Task: estimate the SevenNet-0+D3(BJ) (machine-learned potential) result for AlGaN$_2$ (P3m1, no. 156).
Answer: K$_0$ 195 GPa

Task: estimate the PET-MAD-S 1.6 (machine-learned potential) result for Rb$_2$HfF$_6$ (rubidium hexafluorohafnate) (P$\bar{3}$m1, no. 164).
Answer: heat of formation -3.73 eV per atom

Q: What does HSE06@PBE give for an atomically thin sheet of Ga$_4$In$_2$S$_3$Se$_3$ (Cm, no. 8) (1 layer) (remark: doubtful)?
A: The ionization potential (IP) is 6.49 eV.

Task: estimate the DFT (PBEsol) result for an AgAu$_2$Pt$_3$(100) slab (C2, no. 5) (4.6 Å film).
Answer: work function Φ 5.49 eV

Task: estimate the PBE+D3(BJ) result for a (110) film of GaBi (about 11 Å thick, with As for the outermost Bi) (remark: doubtful).
Answer: average DOS within approximately ±0.2 eV of the Fermi level 0.066 states/eV per atom

Q: What does PBEsol+D3 give for a neutral selenium-on-sulfur antisite defect (site 2 of 2) in SeS (selenium monosulfide) (C2, no. 5) (24-atom cell, S-rich) (remark: doubtful: it relaxed to a cell whose proportions differ from the given one's by over 8%)?
A: The ΔE$_f$ is 0.37 eV.

Task: estimate the rSCAN result for an AsGa$_4$PSb$_2$(010) slab (Cm, no. 8) (8.3 Å film).
Answer: electron affinity 4.05 eV

Q: What does DFT (PBE) give for Sr2Pb2Bi2AsCl3 (Cm)?
A: The ρ is 6.034 g cm⁻³, the average nearest-neighbor distance ⟨d$_{NN}$⟩ is 2.986 angstrom, the a is 17.22 angstrom, the unit-cell parameter b is 4.626 angstrom, the lattice constant c is 8.705 angstrom and the lattice angle β of the conventional cell is 109.3 degrees.

Q: What does DFT (PBEsol) give for AuCuTi$_2$ (P4mm, no. 99)?
A: The K$_0$ is 155 GPa.

Task: estimate the HSE06+D3(BJ) result for Al$_2$AsP (P$\bar{4}$m2, no. 115).
Answer: computed largest spacing between adjacent energy levels near the Fermi level 2.039 eV and computed occupied-unoccupied gap 2.039 eV

Q: What does r2SCAN meta-GGA give for AuNiPdSn (P3m1)?
A: The average DOS within approximately ±0.2 eV of the Fermi level is 0.464 states/eV per atom and the mean Fermi speed is 5.203 10⁵ m/s.

Q: What does DFT-LDA give for MoSeTe (P63mc)?
A: The average volume per atom is 22.0 Å³/atom.

Q: What does DFT (PBE) give for Ba$_2$LaNbO$_6$ (C2/m, no. 12)?
A: The minimum interatomic distance is 2.020 angstrom.

Task: estimate the r2SCAN+D3(BJ) result for HfMoS$_4$ (Cm, no. 8).
Answer: a 5.793 angstrom, unit-cell parameter b 3.343 angstrom, lattice constant c 12.35 angstrom, ρ 5.661 g cm⁻³, average nearest-neighbor distance ⟨d$_{NN}$⟩ 2.474 angstrom and average distance d$_{avg}$ from Hf to the 6 nearest atoms 2.504 angstrom

Q: What does PBE+D3(BJ) give for a CGe$_3$Si$_2$(11$\bar{2}$0) slab (P3m1, no. 156) (5.6 Å film) (remark: doubtful: it includes the strain energy of another functional's geometry)?
A: The γ$_{surf}$ is 0.97 J/m².

Q: What does rev-vdW-DF2 give for an atomically thin sheet of Bi$_4$S$_5$Sb$_2$Te$_4$?
A: The ionization potential (IP) is 5.58 eV.